Computed values

Mg2ZnO3 (P-3m1) / hybrid DFT (HSE06) / calculated band gap: 4.99 eV